Cu5AlP in P4/mmm, #123, neutral aluminum-site vacancy, 28-atom supercell, referenced to the pure elements / r2SCAN / formation energy: 2.01 eV
Rb4SSe in R-3m, neutral S vacancy, 24-atom cell / HSE06 / mean outward shift of the defect site's first shell of neighbours: 0.136 Å / largest shift of a host atom: 0.151 Å
TaNbWAl9 in Fmm2, #42, silicon-for-aluminum substitution (next to 8 Al, 2 Nb, 1 Ta and 1 W), site fraction 1/27 / PET-OMAD-S (machine-learned potential) / substitution energy: 0.11 eV
mitrofanovite Pt3Te4, scandium-for-platinum substitution (next to 3 Pt and 3 Te), site fraction 1/12 / HSE06 / substitution energy: -0.93 eV
In6Al2P5As3 in P1 / HSE06 / calculated widest gap near the Fermi level: 1.450 eV / calculated gap between filled and empty levels: 1.450 eV
Co6Al5Ge in Cmmm, (010) surface, 18.0 Å film / BEEF-vdW / net magnetic moment: 0.03 μB/atom
V2Ru2Ga in Cmcm, #63 / PBEsol (remark: without LO-TO splitting) / highest zone-center phonon frequency: 318 cm-1
MoMnFeAl in P4mm, #99, titanium-for-manganese substitution, site fraction 1/8 / vdW-DF-cx (remark: doubtful: it includes the strain energy of another functional's geometry) / substitution energy: 0.99 eV
Al4AsSb3 in P3m1, (11-20) surface, 10.6 Å film / LAK / ionization energy: 5.16 eV
In2Al in Fddd, #70, (0 1 0) surface, thickness t = 4.8 Å / vdW-DF (remark: doubtful: it includes the strain energy of another functional's geometry) / surface energy: 0.41 J/m2
TaOsSb, (110) film, roughly 13 angstroms thick, using the ordered phase's crystallographic axes, outermost antimony atoms replaced by phosphorus / PBEsol / mean distance to the nearest neighbour: 2.562 Å / height between the outermost atoms: 10.68 Å / distance from a replaced site to the nearest atom of the rest of the film: 2.498 Å
CaPd4In2, (100) film, ~8 Å thick, indexed on the ordered crystal's axes / LDA (remark: doubtful) / density of states within about 0.2 eV of the Fermi level: 0.458 states/eV per atom